Simulation summary

formula; symmetry; functional; calculated smallest direct band-gap energy E_g,dir [eV]; density ρ [g cm⁻³]; ΔE vs. competing phases [meV atom⁻¹]
MgMo2(OH)Te4Br; P3m1; HSE06+D3; 0.96; 6.97; 66